Computed values

Compound & Symmetry & Theory & Result \\
\hline
thiospinel CuS$_{4}$Ti$_{2}$ & - & r²SCAN & magnetization M 0.11 μB per atom \\
Bi$_{2}$CdLi$_{2}$Mg & P$\bar{4}$m2 & r2SCAN+rVV10 & volume 26.0 A^3/atom \\